Computed values

formula  case  functional  remark  result
bare (1-102)-oriented α-Al$_{2}$O$_{3}$ surface  etch step *OH + *OH → *O + H2O(g) (H2O forming from OH and a neighbouring OH; once the site has reacted with 2 HF), lateral cell size: 1.22 nm²  HSE06-D3(BJ)//r²SCAN+rVV10  not checked against measurements; other bonds change too; the initial surface may have a lower form  reaction energy (to the separated products, at the best site found) 2.17 eV
α-cristobalite SiO$_{2}$(101) surface with 4.9 single silanol groups/nm²  reaction O-AlMeCl* + H2 → O-AlHCl* + CH4 (co-reactant's ligand exchange; following O-H* + AlMe2Cl → O-AlMeCl* + CH4; the grafted Al is bonded to one O and one OH of the surface), computational cell spanning 1.63 nm^2  RPBE//r²SCAN+rVV10  not checked against measurements  adsorption energy before reaction (negative if bound) 0.04 eV; reaction energy (from the separated reactants to the separated products) -0.29 eV; reaction energy (from the separated reactants to the adsorbed products, before desorption) -0.22 eV; desorption energy of the gaseous product -0.07 eV
hydroxylated monoclinic ZrO$_{2}$(001) surface bearing 7.5 bridging OH/nm², after 7.5 OH/nm² were substituted by Cl  in-plane supercell area: 1.07 nm2  r²SCAN+rVV10  -  number of broken back bonds in the cell 0
hydroxylated monoclinic HfO$_{2}$(-111) slab carrying 2.3 terminal OH groups, 2.3 bridging OH groups and 2.3 H$_{2}$O molecules per square nanometer of surface  C atom (in C12H33HfN4; bonded to 2 H, N and C; one of 4 alike) of reacted Hf(NEtMe)4 (turned into C12H33HfN4 (with H from the slab, on Hf and O)), θ = 0.76 nm⁻²  HSE06 ΔSCF on r²SCAN+rVV10 geometries  its lab check passed, but had no case like this; other products may be lower  core-level C 1s binding energy (from the vacuum level of the adsorbate-free surface, calibrated to one measured line) 290.52 eV